r2SCAN meta-GGA gives the (110) surface of C [Fd-3m] (18.9 Å slab, with a stepped cut in a cell of 2.52 × 7.12 Å, for the C atom 1.05 Å below the outermost atom) a net Bader charge of 0.01 e, a nearest-neighbor C-C distance of 1.437 angstrom and a local magnetic moment of 0.10 Bohr magnetons.
r2SCAN meta-GGA gives the (110) surface of CaF2 [Fm-3m] (fluorite-type structure, 15.4 Å slab, with a stepped cut in a cell of 3.84 × 10.87 Å, for the Ca atom 1.93 Å below the outermost atom) a net Bader charge of 1.69 e and a d$_{min}$(Ca-F) of 2.294 angstrom.